Computed values

* 3R-MoS2 [R3m], sheet, 4 layers: r2SCAN+rVV10 (remark: doubtful) electron affinity χ 4.5 eV [experiment: MoS2 (P63/mmc): electron affinity = 4 eV]
* GeSi$_2$C$_2$Sn [P3m1, #156], neutral Si$_\text{Sn}$, 24 atoms per supercell, pure elements as reference: r2SCAN meta-GGA energy of formation -1.0 eV
* SnPbSi10Ge12 [P1]: r2SCAN meta-GGA a 6.913 Å, unit cell dimension b 8.931 Å, unit cell dimension c 9.778 Å
* CuPt-ordered Ga2PAs [R3m], neutral P vacancy, 28-atom cell, from the pure elements: DFT (PBE) (remark: doubtful: it includes the strain energy of another functional's geometry) energy of formation 3.1 eV
* PbGeCSi [R3m, #160]: DFT (PBE) a 3.870 Å, unit cell dimension c 18.96 Å, mass density 6.481 g cm⁻³, mean NN distance 2.134 Å, smallest interatomic separation 1.881 Å
* AlBAs2 [P-4m2]: PET-OMat-S (machine-learned potential) (remark: doubtful: the cell and its end members may not have kept one structure) BAs–AlAs mixing energy (F$\bar{4}$3m endmembers as reference) 204.0 meV atom⁻¹
* Pd$_2$SiGe [P2$_1$, #4]: PET-OMAD-S (machine-learned potential) (remark: doubtful: it relaxed to a cell whose proportions differ from the given one's by over 8%) E$_f$ -0.5 eV/atom
* SiGe$_2$N$_4$ [P2$_1$/m, #11], neutral Va$_\text{Si}$, 28-site supercell: DFT (PBE) highest spin moment of any atom 0.905 μB
* WMo$_2$S$_3$Se$_3$ [Cm, #8], atomically thin sheet, number of layers: 1: DFT-LDA (remark: doubtful) electron affinity χ 3.5 eV
* MgZnO$_2$ (010) [C2/m, #12], thickness t = 4.6 Å: DFT-LDA electron affinity χ 4.8 eV
* Na$_2$Bi$_2$S$_3$O [Imm2, #44]: mBJ hole effective mass m$_h$* harmonically averaged over directions 0.390 m_0
* BiSbI$_6$ [R3, #146]: PBE+D3(BJ) E$_f$ -0.7 eV/atom
* ZnSiN$_2$ [R3m, #160], neutral Va$_\text{Zn}$, 28-site supercell: DFT (PBE) mean radial displacement of the defect's first coordination shell (positive outward) -0.024 Å, max. displacement of host atoms 0.105 Å
* wurtzite CdS, Bi$_\text{S}$, 1 in every 18 substituted: DFT (PBEsol) substitution energy E$_{sub}$ 3.0 eV
* Sn$_8$Ge$_4$Pb$_3$Si [P3m1, #156]: DFT-LDA (remark: doubtful: it includes the strain energy of another functional's geometry) E$_f$ 0.2 eV/atom
* CdO [F-43m], neutral Cd vacancy, 32-atom cell, O-rich: MACE-MPA-0 (machine-learned potential) energy of formation 2.0 eV